First-principles data

r²SCAN run on orthorhombic Nb (#70) finished: lightness (L*) = 84, CIELAB a* = -3, b* value = 5, C* (CIELAB color) = 6